TASK gives AgZnGa(110) (I4mm) (12.2 Å film) a density of electronic states g(E) within roughly 0.2 eV on either side of the Fermi level of 0.259 states/eV per atom. HSE12s gives TiMoSi(10-10) (P-62m) (5.9 Å film) a density of electronic states g(E) within roughly 0.2 eV on either side of the Fermi level of 0.626 states/eV per atom. hybrid DFT (HSE06) predicts that Ag<sub>7</sub>Cu<sub>3</sub>(110) (P4/mmm) (8.1 Å film) has a density of electronic states g(E) within roughly 0.2 eV on either side of the Fermi level of 0.200 states/eV per atom. DFT (PBEsol) predicts that Ti<sub>2</sub>VC<sub>3</sub>(100) (I4/mmm) (9.0 Å film) has a density of electronic states g(E) within roughly 0.2 eV on either side of the Fermi level of 0.443 states/eV per atom. GAM gives the (10-10) surface of Ti3MoRh2 (P-3m1) (3.8 Å film) a density of electronic states g(E) within roughly 0.2 eV on either side of the Fermi level of 1.073 states/eV per atom. DFT (r2SCAN) predicts that MgIr<sub>2</sub>In(110) (Fm-3m) (8.9 Å film) (remark: doubtful) has a density of electronic states g(E) within roughly 0.2 eV on either side of the Fermi level of 0.611 states/eV per atom. DFT (r2SCAN) gives Ti<sub>2</sub>MoNi(110) (P4/mmm) (6.6 Å film) a density of electronic states g(E) within roughly 0.2 eV on either side of the Fermi level of 1.104 states/eV per atom. DFT (r2SCAN) gives a (001)-oriented slab of RhPt<sub>3</sub>In (about 8 Å thick ({110} on the underlying tetragonal axes), with Cd for the outermost In) a density of electronic states g(E) within roughly 0.2 eV on either side of the Fermi level of 1.075 states/eV per atom. DFT (r2SCAN) gives a (001) film of LaPtGa2 (about 9 Å thick (on the ordered crystal's own axes), with In for the outermost Ga) a density of electronic states g(E) within roughly 0.2 eV on either side of the Fermi level of 0.708 states/eV per atom. vdW-DF3-opt2 gives NbPd<sub>4</sub> (I4/m) a density of electronic states g(E) within roughly 0.2 eV on either side of the Fermi level of 0.775 states/eV per atom. hybrid DFT (HSE06) gives the (001) surface of Pd3CuZn (Cmcm) (6.1 Å film) a density of electronic states g(E) within roughly 0.2 eV on either side of the Fermi level of 0.219 states/eV per atom. DFT (r2SCAN) predicts that the (001) surface of B19 VPt (Pmma) (4.7 Å film) has a density of electronic states g(E) within roughly 0.2 eV on either side of the Fermi level of 1.296 states/eV per atom. DFT (r2SCAN) predicts that InGaAlSb<sub>3</sub>(110) (Amm2) (8.2 Å film) (remark: doubtful: the cells may differ in a second way, such as a distortion that only some of them made, so their differences needn't come from the stated change) has a density of electronic states g(E) within roughly 0.2 eV on either side of the Fermi level of 0.275 states/eV per atom. r²SCAN+SOC predicts that MgZr<sub>2</sub>Ir<sub>3</sub>(110) (P4/mmm) (9.3 Å film) has a density of electronic states g(E) within roughly 0.2 eV on either side of the Fermi level of 0.362 states/eV per atom. DFT (r2SCAN) gives CaAuAl(100) (P4/nmm) (6.4 Å film) a density of electronic states g(E) within roughly 0.2 eV on either side of the Fermi level of 0.642 states/eV per atom. hybrid DFT (HSE06) predicts that ScNbGe(001) (P4/nmm) (7.4 Å film) has a density of electronic states g(E) within roughly 0.2 eV on either side of the Fermi level of 0.414 states/eV per atom.